Computed values

## monoclinic ZrO2 in P21/c, vacancy on O's site, threefold O site, charge +2, no free-carrier scattering, averaged over directions
PBEsol (partly with r²SCAN force constants) + T-matrix and Boltzmann transport results
remark: the same calculation in r2SCAN missed its lab check on dopants that give free carriers; the defect's scattering is probably a little low; the host's anharmonic force constants fit less well than usual; a lower structure may have been missed; this charge state may not be the stable one
defect density required to reduce the lattice thermal conductivity by 10% at 300 K: 5.8e+19 cm^-3
defect density required to reduce the lattice thermal conductivity by 50% at 300 K: 9.5e+20 cm^-3

## IGZO (InGaZnO4) in P2/m, Rh substituting for Ga, no cation disorder, net spin moment per supercell 0 μB in charge state +2 and 1 μB in charge state +1
HISS results
remark: such values missed their lab check
E_em for electron capture at q = +2 (vertical, if radiative): 1.82 eV
vertical photoionization energy for hole emission from charge state +2: 2.22 eV

## ordered Hf0.5Zr0.5O2 in Pc, H-F pair (H(i)–F(O)), polar orthorhombic phase, Hf and Zr in alternate (001) planes, charge -1, spin 1/2, on the O site with 1 Hf and 2 Zr at a mean 2.11 Å, about C1 symmetry, nucleus: Zr with 1 H at 2.04 Å, 6 O at 2.06 to 2.55 Å and 1 F at 2.50 Å, 3.51 Å from the atom with the most spin
HSE results
remark: this charge is never the stable one
net spin within the atom's Voronoi cell: 0.246 electrons
l = 0 projected spin population in the atom's PAW sphere: 0.023 electrons
atomic d spin population ρ_d (PAW sphere): 0.180 electrons
f-orbital spin population in the atom's PAW sphere: 0.001 electrons

## monoclinic hafnium oxide, C-C pair (C(O)–C(O)), charge +1, at a 3-fold site of O, C1 symmetry, local vibrational mode: the only one, mainly a stretch of C-C
r²SCAN results
remark: its lab check passed, but had no case like this
harmonic vibrational frequency: 1634 cm^-1
harmonic LVM frequency ω of the doubly ¹³C-labeled defect (both ¹²C replaced): 1569 cm^-1

## amorphous Ga-Zn oxide (Ga:Zn = 1:5), Ga atom (neighbours O at 1.82, 1.85, 1.90 and 1.92 Å; nearest metal Zn at 2.82 Å; 4.59 Å from the defect) at an O vacancy holding one H (charge 0; as H on metal; the missing O was bonded to 4 Zn; nearest metals Zn at 1.9 Å, Zn at 1.9 Å, Zn at 1.9 Å, Zn at 2.7 Å and Zn at 2.9 Å)
HSE06 on r²SCAN geometries results
remark: a learned potential made the glass; it may ionize in a larger cell; this form is never the stable one in HSE06
site-projected s spin magnetisation (PAW sphere): 0.002 electrons
spin-up minus spin-down p occupancy of the atom's PAW sphere: 0.002 electrons
n_d↑ − n_d↓ in the atom's PAW sphere: 0.000 electrons

## pristine molybdenum (110) substrate, surface Mo atom (bonded to 10 Mo, and to S of the adsorbate; level with the adsorbate-free surface's top heavy atom) beside intact adsorbed thiophene, coverage 0.89 × 10¹⁴ cm⁻²
r²SCAN ΔSCF on r²SCAN+rVV10 geometries results
remark: its lab check passed, but had no case like this; at best metastable, as a reacted form is lower
Mo 3d5/2 binding energy (referenced to the Fermi level, calibrated to one measured line): 227.72 eV
Mo 3d5/2 binding energy shift relative to the substrate peak: -0.17 eV
Mo 3d5/2 CLS in the initial-state approximation, relative to the substrate peak: -0.04 eV
screening component of the substrate-referenced molybdenum 3d5/2 binding-energy shift: -0.13 eV

## pair of neutral Mg and Cl atoms in vacuum, interaction energy as a fraction of the bare internuclear repulsion, lowest state identified
scalar-relativistic r²SCAN results
remark: not checked against measurements
Coulomb screening function at an internuclear distance of 0.9 Å: 0.0248
Coulomb screening function at an internuclear distance of 1 Å: 0.0191
Coulomb screening function at an internuclear distance of 1.1 Å: 0.0147
Coulomb screening function at an internuclear distance of 1.2 Å: 0.0109
Coulomb screening function at an internuclear distance of 1.3 Å: 0.00758
Coulomb screening function at an internuclear distance of 1.4 Å: 0.00482

## densified a-SiO2, one HCl molecule, most stable site in a single supercell, center 2.9 Å from the nearest unperturbed host atom, shortest guest–host distance d(H–O) = 2.03 Å, static
r²SCAN+rVV10 results
remark: the glass is a bond-switching model; for the intact gas, which may also react with the glass
total Bader charge of the molecule: 0.00 e
bond length r of the molecule: 1.289 Å
greatest distance moved by any atom of the glass: 0.13 Å
strain energy of the glass network: 0.04 eV

## CH3 adlayer on the Mo/N-terminated β-Mo2N(001) surface, lateral cell area: 1.08 nm²
RPBE//rev-vdW-DF2 results
remark: not checked against measurements
coverage-averaged adsorption energy at 0.9/nm², per adsorbate, negative when stable: -1.65 eV
coverage-averaged adsorption energy at 2.8/nm², per adsorbate, negative when stable: -1.68 eV
coverage-averaged adsorption energy at 4.6/nm², per adsorbate, negative when stable: -1.65 eV
coverage-averaged adsorption energy at 5.6/nm², per adsorbate, negative when stable: -1.65 eV
coverage-averaged adsorption energy at 7.4/nm², per adsorbate, negative when stable: -1.62 eV
coverage-averaged adsorption energy at 8.3/nm², per adsorbate, negative when stable: -1.54 eV

## reaction Ru(cymene)(chd)* → Ru(cyclo[CH2CHCHCHCHCH])(cymene)* + H* on Ru(0001) precovered with 5.7 NH per nm², 1.59 nm² cell, chd: 1,3-cyclohexadiene, cymene: p-cymene
RPBE//rev-vdW-DF2 results
remark: it binds differently on the clean surface
change in transition-state energy from the clean surface, with both energies relative to the gas: 0.63 eV

## the gas-phase dissociative ionization e⁻ + CF3CH2I → CH2ICF2 + F⁺ + 2 e⁻, parent molecule: 1,1,1-trifluoro-2-iodoethane
PBE0-D3(BJ)//ωB97X-D3(BJ) results
thermodynamic threshold energy at 0 K: 22.42 eV

## tantalum (Ta) in Im-3m
LAK results
remark: not checked against measurements
total Fermi surface area, summed over both spins: 67.3 Å⁻²
mean Fermi velocity v_F: 6.84 ×10⁵ m/s
Fermi-level DOS per atom: 1.17 states/(eV atom)

## the reaction Al(CH3)3F* → Al(CH3)3* + F* on Al-terminated RuAl(100)
harmonic transition-state theory on RPBE//rev-vdW-DF2 results
log10(k_f/s⁻¹) at 200 °C: 10.0
log10(k_f/s⁻¹) at 300 °C: 10.6
log10(k_f/s⁻¹) at 400 °C: 11.0
log10 of the reverse rate constant in s⁻¹ at 300 °C, per site at unit coverages: 9.2

## one Cl atom replacing one O atom in amorphous Ga-Zn oxide (Ga:Zn atomic ratio 5:1), at an O site with original Ga–O bond lengths of 1.84, 1.92 and 1.96 Å, E_F at the CBM, referenced to ½Cl2 and ½O2
HISS results
remark: a learned potential made the glass; not checked against measurements; one site in one model
formation energy in charge state +1: 3.52 eV
formation energy in charge state -1: 3.76 eV

## o-Hf0.5Zr0.5O2(100)/a-SiO2 heterostructure, Hf atom (bonded to 7 O at 2.06 to 2.26 Å; 3.7 Å into the orthorhombic Hf0.5Zr0.5O2 from the interface) in a stack
HSE results
remark: one small model of the interface; the alloy is an ordered stand-in
ground-state Hf partial charge from intrinsic atomic orbitals: 1.55 e

## Al3YN4 in Cm, C interstitial, ordered phase of the alloy, optimal growth conditions for incorporation, C chemical potential 0 eV relative to its elemental reference
r²SCAN with HSE06 band edges results
remark: a lower state may be missing; not checked against measurements
defect formation energy of the +2 charge state for E_F at the valence band edge: -1.09 eV
defect formation energy of the +1 charge state for E_F at the valence band edge: 0.74 eV
defect formation energy of the 0 charge state for E_F at the valence band edge: 3.21 eV
defect formation energy of the -1 charge state for E_F at the valence band edge: 5.83 eV
defect formation energy of the -2 charge state for E_F at the valence band edge: 8.93 eV
formation energy ΔE_f with the Fermi level at the center of the bandgap: 2.60 eV

## the reaction Ir(C2H4)2Cp(g) + 5/4 CH3OH(g) → Ir(s) + 9/2 C2H4(g) + 5/4 CO(g)
CCSD(T) with measured sublimation enthalpies results
ΔH(298 K) of reaction: 1.38 eV

## V_O + N near the interface of a-HfO2 on a-InGa3Zn2O8, 2.5 Å into the a-InGa3Zn2O8 from interface 1
HISS results
remark: one site in one model; includes a wider rearrangement of the stack; a lower structure may be missing; not checked against measurements
dissociation energy for release of a free N atom, defect charge q = +2 in both initial and final states: 2.56 eV

## bond-scission step SiH2N(C(CH3)(NCH(CH3)2))(CH(CH3)2)(ad) → H(ad) + SiHN(C(CH3)(NCH(CH3)2))(CH(CH3)2)(ad) on the Si-terminated (111) facet of NiSi2
r²SCAN+rVV10//rev-vdW-DF2 results
remark: the same calculation in rev-vdW-DF2 missed its lab check
activation energy from the adsorbed reactant: 0.70 eV

## Ta adatom on Al/Ta-terminated D022 Al3Ta(112), ideal, unreconstructed surface
r²SCAN results
remark: this method missed its lab check on pure metals' adatoms; its lowest form is Ta on Al's site plus Al adatom; a lower path may exist; uses lower magnetic states in which it wasn't relaxed
E_m (∥ [11-1]): 2.11 eV
total activation energy of diffusion (E_form + E_mig) in the [11-1] direction, stoichiometric crystal at 300 °C: 3.97 eV
E_m along [11-1] (from the lowest metastable state on the path): 0.54 eV
activation energy for migration across [11-1]: 2.09 eV
activation energy for diffusion perpendicular to [11-1] (formation + migration), stoichiometric crystal at 300 °C: 3.95 eV
migration energy barrier E_m across [11-1] with respect to the path's lowest metastable configuration: 0.45 eV

## non-crystalline In–Ga–Zn oxide with [In]:[Ga]:[Zn] = 4:2:3, In atom (bonded to 5 O; 2.57 Å from the defect) at an O vacancy holding two H (charge +2; as one H on metal and a hydroxyl; the missing O was bonded to 3 In; nearest metals In at 2.0 Å, In at 2.2 Å, In at 2.2 Å, Ga at 3.0 Å and Zn at 3.1 Å)
r²SCAN results
remark: such values missed their lab check, which had only other elements; a learned potential made the glass
¹¹⁵In NMR quadrupolar coupling parameter C_Q: -227 MHz
electric field gradient asymmetry parameter: 0.86

## pristine copper (111) substrate, O atom (in C3H9GeO3; bonded to C and Ge) of reacted Ge(OMe)4 (split into C3H9GeO3 (on Cu) and CH3O (on Cu)), coverage 1.14 × 10¹⁴ cm⁻²
r²SCAN ΔSCF on r²SCAN+rVV10 geometries results
remark: its lab check passed, but had no case like this; other products may be lower
O 1s binding energy (referenced to the Fermi level, calibrated to one measured line): 531.46 eV

## C2H4 adsorbed on the Pt (111) facet
detailed balance with unit sticking on RPBE//rev-vdW-DF2 results
remark: the same calculation in rev-vdW-DF2 missed its lab check on binding energies
log10 k_des (s⁻¹) at 200 °C: 10.0
log10 k_des (s⁻¹) at 300 °C: 11.2
log10 k_des (s⁻¹) at 400 °C: 11.9

## NiWP2 in P6_3/mmc, r2SCAN-optimized geometry
r²SCAN + spin-orbit coupling + Boltzmann transport with a constant mean free path results
remark: the same calculation in r2SCAN missed its lab check
295 K Hall concentration (unsigned, from the mean Hall coefficient): 3.22 ×10²² cm⁻³
Hall-effect mobility at 295 K per nm of carrier mean free path: 0.886 cm² V⁻¹ s⁻¹